Simulation summary

Formula & Space group & Case & Functional & Remark & Result \\
\hline
HfNi$_7$ & P$\bar{6}$m2, no. 187 & - & MACE-MPA-0 (machine-learned potential) & - & shear modulus (Hill average) 63.56 GPa; Young's modulus (Hill average) 170.7 GPa; elastic constant C11 268.8 GPa; elastic constant C12 152.7 GPa; elastic constant C13 116.6 GPa; elastic constant C33 317.2 GPa \\
Ta$_4$V$_3$W & P4/mmm, no. 123 & - & PET-OMAD-S (machine-learned potential) & - & shear modulus (Hill average) 30.09 GPa; Young's modulus (Hill average) 85.56 GPa; elastic constant C11 234.8 GPa; elastic constant C12 154.3 GPa; elastic constant C13 156.5 GPa; elastic constant C33 236.0 GPa \\
CoAgCu$_5$ & R3m, no. 160 & - & SevenNet-0 (machine-learned potential) & - & shear modulus (Hill average) 38.21 GPa; Young's modulus (Hill average) 104.1 GPa; elastic constant C11 197.6 GPa; elastic constant C12 113.0 GPa; elastic constant C13 76.40 GPa; elastic constant C33 206.2 GPa \\
Ba4BiTe2I & I4/mmm & - & PET-MAD-S 1.6 (machine-learned potential) & - & shear modulus (Hill average) 16.04 GPa; Young's modulus (Hill average) 39.82 GPa; elastic constant C11 67.56 GPa; elastic constant C12 7.20 GPa; elastic constant C13 6.98 GPa; elastic constant C33 54.26 GPa \\
AuAgSi$_4$P$_4$ & P2/c, no. 13 & - & PET-OMat-S (machine-learned potential) & - & shear modulus (Hill average) 19.77 GPa; Young's modulus (Hill average) 52.67 GPa; Poisson's ratio (Hill average) 0.332; longitudinal speed of sound in a polycrystal 4.310 km/s; transverse speed of sound in a polycrystal 2.161 km/s; elastic Debye temperature 260.6 K \\
TiPtO4 & Imm2 & - & SevenNet-l3i5 (machine-learned potential) & - & shear modulus (Hill average) 72.83 GPa; Young's modulus (Hill average) 196.3 GPa; highest zone-centre vibration of the computed cell 747.1 cm⁻¹; energy relative to the P2/m order 16.69 meV/atom; Poisson's ratio (Hill average) 0.348; longitudinal speed of sound in a polycrystal 6.400 km/s \\
TaMnIrNi & Pmmm & - & PET-OMat-S (machine-learned potential) & - & shear modulus (Hill average) 104.3 GPa; Young's modulus (Hill average) 265.3 GPa; Poisson's ratio (Hill average) 0.272; longitudinal speed of sound in a polycrystal 4.759 km/s; transverse speed of sound in a polycrystal 2.666 km/s; elastic Debye temperature 368.6 K \\
Pb$_3$SeO$_6$ & R$\bar{3}$, no. 148 & - & SevenNet-l3i5 (machine-learned potential) & - & shear modulus (Hill average) 24.03 GPa; Young's modulus (Hill average) 64.68 GPa; elastic constant C11 103.3 GPa; elastic constant C12 61.84 GPa; elastic constant C13 47.29 GPa; elastic constant C33 110.9 GPa \\
MgZrSe$_2$ & P6$_3$/mmc, no. 194 & - & r²SCAN & - & shear modulus (Hill average) 55.47 GPa; Young's modulus (Hill average) 138.3 GPa; elastic constant C11 150.7 GPa; elastic constant C12 47.85 GPa; elastic constant C13 63.45 GPa \\
Co$_2$Sn$_3$Pb & Fmm2, no. 42 & using the Rh$_2$Sn$_3$Pb cell parameters & PET-OMat-S (machine-learned potential) & - & shear modulus (Hill average) 27.37 GPa; Young's modulus (Hill average) 70.05 GPa; Poisson's ratio (Hill average) 0.280; longitudinal speed of sound in a polycrystal 3.148 km/s; transverse speed of sound in a polycrystal 1.741 km/s; elastic Debye temperature 209.7 K \\
TaW$_7$ & P4/mmm, no. 123 & - & EAM (force field) & - & shear modulus (Hill average) 144.9 GPa; Young's modulus (Hill average) 373.4 GPa; elastic constant C11 491.5 GPa; elastic constant C12 190.4 GPa; elastic constant C13 202.8 GPa; elastic constant C33 473.3 GPa \\
CaAuLi$_3$ & I4mm, no. 107 & - & MACE-MPA-0 (machine-learned potential) & - & shear modulus (Hill average) 9.90 GPa; Young's modulus (Hill average) 25.67 GPa; elastic constant C11 35.21 GPa; elastic constant C12 25.42 GPa; elastic constant C13 14.24 GPa; elastic constant C33 22.55 GPa \\
ordered In$_{0.75}$Al$_{0.25}$P$_{0.5}$Sb$_{0.5}$ & C2, no. 5 & - & PET-MAD-S 1.6+D3(BJ) (machine-learned potential) & - & shear modulus (Hill average) 25.78 GPa; Young's modulus (Hill average) 67.16 GPa; highest zone-centre vibration of the computed cell 359.2 cm⁻¹; energy relative to the Cmm2 order 5.952 meV/atom; Poisson's ratio (Hill average) 0.303; Vickers hardness (empirical estimate) 3.893 GPa \\
Co$_2$CuIn & P4/mmm, no. 123 & - & MACE-MPA-0 (machine-learned potential) & doubtful: it relaxed to a cell whose proportions differ from the given one's by over 8% & shear modulus (Hill average) 54.13 GPa; Young's modulus (Hill average) 143.0 GPa; elastic constant C11 186.6 GPa; elastic constant C12 123.0 GPa; elastic constant C13 113.0 GPa; elastic constant C33 143.6 GPa \\
HfIrFeB2 & I-4m2 & - & MACE-MPA-0 (machine-learned potential) & - & shear modulus (Hill average) 109.9 GPa; Young's modulus (Hill average) 283.8 GPa; elastic constant C11 336.8 GPa; elastic constant C12 214.4 GPa; elastic constant C13 155.1 GPa; elastic constant C33 327.5 GPa \\
Sc$_4$CoPt$_3$ & Pmm2, no. 25 & - & MACE-MPA-0 (machine-learned potential) & doubtful: it relaxed to a cell whose proportions differ from the given one's by over 8% & shear modulus (Hill average) 24.13 GPa; Young's modulus (Hill average) 66.80 GPa; Poisson's ratio (Hill average) 0.385; longitudinal speed of sound in a polycrystal 3.728 km/s; transverse speed of sound in a polycrystal 1.615 km/s; elastic Debye temperature 205.4 K \\
CaS$_2$ & Pna2$_1$, no. 33 & - & vdW-DF-C09 & - & shear modulus (Hill average) 22.19 GPa; Young's modulus (Hill average) 58.54 GPa; Poisson's ratio (Hill average) 0.319; longitudinal speed of sound in a polycrystal 5.637 km/s; transverse speed of sound in a polycrystal 2.905 km/s \\
MnAu$_3$ & Pm$\bar{3}$m, no. 221 & - & SevenNet-l3i5 (machine-learned potential) & not the ground state & shear modulus (Hill average) 22.31 GPa; Young's modulus (Hill average) 63.31 GPa; elastic constant C11 154.8 GPa; elastic constant C12 116.9 GPa; elastic constant C44 24.89 GPa; Poisson's ratio (Hill average) 0.419 \\
CaCu$_4$In$_2$Sn & R$\bar{3}$m, no. 166 & - & PET-OMat-S (machine-learned potential) & - & shear modulus (Hill average) 10.53 GPa; Young's modulus (Hill average) 29.65 GPa; elastic constant C11 106.0 GPa; elastic constant C12 65.21 GPa; elastic constant C13 29.24 GPa; elastic constant C33 60.89 GPa \\
V$_7$Sn & I4/mmm, no. 139 & - & MACE-MPA-0 (machine-learned potential) & - & shear modulus (Hill average) 49.53 GPa; Young's modulus (Hill average) 134.9 GPa; elastic constant C11 229.0 GPa; elastic constant C12 129.9 GPa; elastic constant C13 131.3 GPa; elastic constant C33 223.0 GPa \\
ordered VPdGe$_{0.5}$Si$_{0.5}$ & Pmc2$_1$, no. 26 & using the Ta$_2$Pd$_2$GeSi cell parameters & PET-OMat-S (machine-learned potential) & - & shear modulus (Hill average) 44.92 GPa; Young's modulus (Hill average) 119.4 GPa; Poisson's ratio (Hill average) 0.329; longitudinal speed of sound in a polycrystal 4.896 km/s; transverse speed of sound in a polycrystal 2.470 km/s; elastic Debye temperature 329.9 K \\
CaSc2O4 & Fd-3m & - & MACE-MPA-0+D3(BJ) (machine-learned potential) & - & shear modulus (Hill average) 43.53 GPa; Young's modulus (Hill average) 117.5 GPa; elastic constant C11 159.7 GPa; elastic constant C12 115.7 GPa; elastic constant C44 68.52 GPa; Poisson's ratio (Hill average) 0.350 \\
BaCr$_2$O$_5$ & Pmmn, no. 59 & - & CHGNet 0.3.0 (machine-learned potential) & - & shear modulus (Hill average) 20.28 GPa; Young's modulus (Hill average) 53.65 GPa; Poisson's ratio (Hill average) 0.323; longitudinal speed of sound in a polycrystal 4.211 km/s; transverse speed of sound in a polycrystal 2.154 km/s; elastic Debye temperature 289.6 K \\
C2H14F4O5SeZr & P-1 & - & rVV10 & - & shear modulus (Hill average) 9.82 GPa; Young's modulus (Hill average) 25.79 GPa; Poisson's ratio (Hill average) 0.313 \\
Al$_2$SiSe & R$\bar{3}$m, no. 166 & - & MACE-MPA-0 (machine-learned potential) & - & shear modulus (Hill average) 32.82 GPa; Young's modulus (Hill average) 86.28 GPa; elastic constant C11 111.5 GPa; elastic constant C12 53.88 GPa; elastic constant C13 61.35 GPa; elastic constant C33 123.6 GPa \\
YNiSb & F-43m & - & AM05+U & - & shear modulus (Hill average) 59.70 GPa; Young's modulus (Hill average) 149.4 GPa; elastic constant C11 208.9 GPa; elastic constant C12 45.65 GPa; elastic constant C44 48.32 GPa; Poisson's ratio (Hill average) 0.251 \\
PbZn2O3 & Immm & on the lattice of BaZn2O3 & LDA & - & shear modulus (Hill average) 49.44 GPa; Young's modulus (Hill average) 130.9 GPa; Poisson's ratio (Hill average) 0.324; longitudinal speed of sound in a polycrystal 4.754 km/s; transverse speed of sound in a polycrystal 2.424 km/s \\
Pt7Si & Fm-3m & - & PET-OMat-S (machine-learned potential) & - & shear modulus (Hill average) 36.75 GPa; Young's modulus (Hill average) 104.4 GPa; elastic constant C11 250.6 GPa; elastic constant C12 203.4 GPa; elastic constant C44 49.41 GPa; Poisson's ratio (Hill average) 0.421 \\
YFeC$_2$ & P4/nmm, no. 129 & - & PET-OMat-S (machine-learned potential) & - & shear modulus (Hill average) 88.13 GPa; Young's modulus (Hill average) 224.8 GPa; elastic constant C11 285.7 GPa; elastic constant C12 121.2 GPa; elastic constant C13 97.92 GPa; elastic constant C33 298.4 GPa \\
CdPbCl6 & R-3 & - & SevenNet-0+D3(BJ) (machine-learned potential) & - & shear modulus (Hill average) 12.38 GPa; Young's modulus (Hill average) 32.16 GPa; elastic constant C11 40.60 GPa; elastic constant C12 16.23 GPa; elastic constant C13 20.16 GPa; elastic constant C33 46.84 GPa \\
CoFe$_2$Se$_4$ & C2/m, no. 12 & - & PET-OMat-S (machine-learned potential) & - & shear modulus (Hill average) 38.05 GPa; Young's modulus (Hill average) 97.09 GPa; Poisson's ratio (Hill average) 0.276; longitudinal speed of sound in a polycrystal 4.167 km/s; transverse speed of sound in a polycrystal 2.318 km/s; elastic Debye temperature 303.1 K \\
Fe$_4$CoAl$_2$ & R$\bar{3}$m, no. 166 & - & MACE-MPA-0 (machine-learned potential) & - & shear modulus (Hill average) 85.13 GPa; Young's modulus (Hill average) 215.0 GPa; elastic constant C11 293.9 GPa; elastic constant C12 105.3 GPa; elastic constant C13 66.03 GPa; elastic constant C33 299.1 GPa \\